According to transition-state theory on CCSD(T)//PBE0-D3(BJ), the gas-phase reaction AlH2(NHtBu) → AlH + tBuNH2 (remark: not checked against measurements) has a log10 of the high-pressure rate constant in s⁻¹ (200 °C) of -17.3, a log10 of the high-pressure rate constant in s⁻¹ (300 °C) of -11.9 and a log10 of the high-pressure rate constant in s⁻¹ (400 °C) of -8.2. At the transition-state theory on r²SCAN-D4//PBE0-D3(BJ) level, the gas-phase reaction SnCl3(O2CH) → SnHCl3 + CO2 (remark: not checked against measurements) shows a log10 of the high-pressure rate constant in s⁻¹ (200 °C) of -3.9, a log10 of the high-pressure rate constant in s⁻¹ (300 °C) of -0.9 and a log10 of the high-pressure rate constant in s⁻¹ (400 °C) of 1.3. According to transition-state theory on r²SCAN-D4//ωB97M-V, the gas-phase reaction SbH2Cl → SbH + HCl (remark: not checked against measurements; the program warned about an electronic state; the products need a change of spin) has a log10 of the high-pressure rate constant in s⁻¹ (200 °C) of -8.4, a log10 of the high-pressure rate constant in s⁻¹ (300 °C) of -4.5 and a log10 of the high-pressure rate constant in s⁻¹ (400 °C) of -1.8. According to transition-state theory on CCSD(T)//PBE0-D3(BJ), the gas-phase reaction HfCl3(OtBu) → HfCl3(OH) + Me2C=CH2 (remark: not checked against measurements) has a log10 of the high-pressure rate constant in s⁻¹ (200 °C) of -10.1, a log10 of the high-pressure rate constant in s⁻¹ (300 °C) of -5.8 and a log10 of the high-pressure rate constant in s⁻¹ (400 °C) of -2.8. According to transition-state theory on ωB97M-V//PBE0-D3(BJ), the gas-phase reaction InCl2(NiPr2) → InHCl2 + iPrN=CMe2 (remark: not checked against measurements) has a log10 of the high-pressure rate constant in s⁻¹ (200 °C) of -2.7, a log10 of the high-pressure rate constant in s⁻¹ (300 °C) of 0.1 and a log10 of the high-pressure rate constant in s⁻¹ (400 °C) of 2.0. At the transition-state theory on r²SCAN-D4//PBE0-D3(BJ) level, the gas-phase reaction SbH2(OEt) → SbH3 + MeCHO (remark: not checked against measurements) shows a log10 of the high-pressure rate constant in s⁻¹ (200 °C) of -10.0, a log10 of the high-pressure rate constant in s⁻¹ (300 °C) of -5.9 and a log10 of the high-pressure rate constant in s⁻¹ (400 °C) of -3.0. At the transition-state theory on ωB97M(2)//PBE0-D3(BJ) level, the gas-phase reaction SiH3(OEt) → SiH3(OH) + C2H4 (remark: not checked against measurements) shows a log10 of the high-pressure rate constant in s⁻¹ (200 °C) of -15.8, a log10 of the high-pressure rate constant in s⁻¹ (300 °C) of -10.6 and a log10 of the high-pressure rate constant in s⁻¹ (400 °C) of -6.9. At the transition-state theory on PBE0-D3(BJ) level, the gas-phase reaction TiH(NEtMe)3 → Ti(NEtMe)2 + HNEtMe (remark: not checked against measurements; the saddle lies below the separated products; the products need a change of spin) shows a log10 of the high-pressure rate constant in s⁻¹ (200 °C) of -8.2, a log10 of the high-pressure rate constant in s⁻¹ (300 °C) of -4.4 and a log10 of the high-pressure rate constant in s⁻¹ (400 °C) of -1.7. According to transition-state theory on CCSD(T)//PBE0-D3(BJ), the gas-phase reaction PH2(vinyl) → PH3 + C2H2 (remark: not checked against measurements) has a log10 of the high-pressure rate constant in s⁻¹ (200 °C) of -23.0, a log10 of the high-pressure rate constant in s⁻¹ (300 °C) of -16.7 and a log10 of the high-pressure rate constant in s⁻¹ (400 °C) of -12.2. According to transition-state theory on PBE0-D3(BJ), the gas-phase reaction Zr(OMe)4 → ZrH(OMe)3 + HCHO (remark: not checked against measurements; the saddle lies below the separated products) has a log10 of the high-pressure rate constant in s⁻¹ (200 °C) of -12.7, a log10 of the high-pressure rate constant in s⁻¹ (300 °C) of -7.9 and a log10 of the high-pressure rate constant in s⁻¹ (400 °C) of -4.5. According to transition-state theory on r²SCAN-D4//PBE0-D3(BJ), the gas-phase reaction Ti(NMe2)3(NiPr2) → TiH(NMe2)3 + iPrN=CMe2 (remark: not checked against measurements) has a log10 of the high-pressure rate constant in s⁻¹ (200 °C) of -6.4, a log10 of the high-pressure rate constant in s⁻¹ (300 °C) of -3.0 and a log10 of the high-pressure rate constant in s⁻¹ (400 °C) of -0.6. At the transition-state theory on ωB97M(2)//PBE0-D3(BJ) level, the gas-phase reaction NiHF → Ni + HF (remark: not checked against measurements) shows a log10 of the high-pressure rate constant in s⁻¹ (200 °C) of -6.7, a log10 of the high-pressure rate constant in s⁻¹ (300 °C) of -3.2 and a log10 of the high-pressure rate constant in s⁻¹ (400 °C) of -0.7. At the transition-state theory on PBE0-D3(BJ) level, the gas-phase reaction Hf(NMe2)3(O2CH) → HfH(NMe2)3 + CO2 (remark: not checked against measurements) shows a log10 of the high-pressure rate constant in s⁻¹ (200 °C) of -6.4, a log10 of the high-pressure rate constant in s⁻¹ (300 °C) of -3.0 and a log10 of the high-pressure rate constant in s⁻¹ (400 °C) of -0.5. At the transition-state theory on r²SCAN-D4//PBE0-D3(BJ) level, the gas-phase reaction AlCl2(O2CH) → AlHCl2 + CO2 (remark: not checked against measurements; the saddle lies below the separated products) shows a log10 of the high-pressure rate constant in s⁻¹ (200 °C) of -5.6, a log10 of the high-pressure rate constant in s⁻¹ (300 °C) of -2.2 and a log10 of the high-pressure rate constant in s⁻¹ (400 °C) of 0.2. At the transition-state theory on PBE0-D3(BJ) level, the gas-phase reaction Hf(NiPr2)(OMe)3 → Hf(NHiPr)(OMe)3 + propene (remark: not checked against measurements) shows a log10 of the high-pressure rate constant in s⁻¹ (200 °C) of -17.5, a log10 of the high-pressure rate constant in s⁻¹ (300 °C) of -12.1 and a log10 of the high-pressure rate constant in s⁻¹ (400 °C) of -8.3. According to transition-state theory on ωB97M-V//PBE0-D3(BJ), the gas-phase reaction P(vinyl)3 → PH(vinyl)2 + C2H2 (remark: not checked against measurements) has a log10 of the high-pressure rate constant in s⁻¹ (200 °C) of -19.6, a log10 of the high-pressure rate constant in s⁻¹ (300 °C) of -13.8 and a log10 of the high-pressure rate constant in s⁻¹ (400 °C) of -9.8. According to transition-state theory on ωB97M(2)//PBE0-D3(BJ), the gas-phase reaction Mo(NEtMe)4 → Mo(NHMe)(NEtMe)3 + C2H4 (remark: not checked against measurements) has a log10 of the high-pressure rate constant in s⁻¹ (200 °C) of -17.5, a log10 of the high-pressure rate constant in s⁻¹ (300 °C) of -12.0 and a log10 of the high-pressure rate constant in s⁻¹ (400 °C) of -8.1. At the transition-state theory on r²SCAN-D4//PBE0-D3(BJ) level, the gas-phase reaction SiH3(NEt2) → SiH2 + HNEt2 (remark: not checked against measurements; the saddle lies below the separated products) shows a log10 of the high-pressure rate constant in s⁻¹ (200 °C) of -15.0, a log10 of the high-pressure rate constant in s⁻¹ (300 °C) of -10.1 and a log10 of the high-pressure rate constant in s⁻¹ (400 °C) of -6.5. According to transition-state theory on ωB97M(2)//PBE0-D3(BJ), the gas-phase reaction GaCl2(NMe2) → GaHCl2 + MeN=CH2 (remark: not checked against measurements) has a log10 of the high-pressure rate constant in s⁻¹ (200 °C) of -7.6, a log10 of the high-pressure rate constant in s⁻¹ (300 °C) of -3.9 and a log10 of the high-pressure rate constant in s⁻¹ (400 °C) of -1.3. According to transition-state theory on PBE0-D3(BJ), the gas-phase reaction AlCl2(NHiPr) → AlHCl2 + HN=CMe2 (remark: not checked against measurements; the saddle lies below the separated products) has a log10 of the high-pressure rate constant in s⁻¹ (200 °C) of -0.6, a log10 of the high-pressure rate constant in s⁻¹ (300 °C) of 1.8 and a log10 of the high-pressure rate constant in s⁻¹ (400 °C) of 3.6. At the transition-state theory on PBE0-D3(BJ) level, the gas-phase reaction TiH(OiPr)3 → Ti(OiPr)2 + iPrOH (remark: not checked against measurements; the saddle lies below the separated products; the products need a change of spin) shows a log10 of the high-pressure rate constant in s⁻¹ (200 °C) of -13.0, a log10 of the high-pressure rate constant in s⁻¹ (300 °C) of -8.4 and a log10 of the high-pressure rate constant in s⁻¹ (400 °C) of -5.2. At the transition-state theory on r²SCAN-D4//PBE0-D3(BJ) level, the gas-phase reaction SnMe3(nBu) → SnHMe3 + C4H8 (C4H8: 1-butene) (remark: not checked against measurements) shows a log10 of the high-pressure rate constant in s⁻¹ (200 °C) of -19.0, a log10 of the high-pressure rate constant in s⁻¹ (300 °C) of -13.3 and a log10 of the high-pressure rate constant in s⁻¹ (400 °C) of -9.3. According to transition-state theory on ωB97M(2)//PBE0-D3(BJ), the gas-phase reaction GaH2(OiPr) → GaH3 + Me2CO (remark: not checked against measurements; the saddle lies below the separated products) has a log10 of the high-pressure rate constant in s⁻¹ (200 °C) of -0.1, a log10 of the high-pressure rate constant in s⁻¹ (300 °C) of 2.2 and a log10 of the high-pressure rate constant in s⁻¹ (400 °C) of 3.8. According to transition-state theory on PBE0-D3(BJ), the gas-phase reaction SeH(NHtBu) → Se + tBuNH2 (remark: not checked against measurements; the products need a change of spin) has a log10 of the high-pressure rate constant in s⁻¹ (200 °C) of -2.2, a log10 of the high-pressure rate constant in s⁻¹ (300 °C) of 0.5 and a log10 of the high-pressure rate constant in s⁻¹ (400 °C) of 2.4.